- monoclinic ZrO2 (space group P21/c), S on O's site, on the O site with 3 Zr neighbours at a mean 2.09 Å, net spin 0 μB at charge +4 and 1 μB at charge +3: HISS + one-dimensional multiphonon theory with HSE06 coupling (remark: it has rearranged away from the named sites; one charge is never the lowest (negative U); a lower electronic state was found; one vibration describes it poorly; the host also self-traps holes; the repulsion is overstated; depends on where the coupling is taken; such values missed their lab check badly, and real capture can be far faster) direct multiphonon capture cross-section at 300 K (hole capture at charge +3) 6.4e-22 cm²
- InGaZnO4 (space group P2/m), H-vacancy pair (H_{i}–V_{Ga}), no cation disorder, net spin moment 0 μB in charge state 0 and 1 μB in charge state -1, charge state 0 being a metastable configuration: HISS + one-dimensional multiphonon theory with HSE06 coupling (remark: one charge is never the lowest (negative U); a lower electronic state was found; one charge would lose its carrier to a band; the carrier changes its orbital on the way; other routes probably dominate; such values missed their lab check badly, and real capture can be far faster) direct multiphonon capture cross-section at 300 K (hole capture at charge -1) 3.4e-24 cm²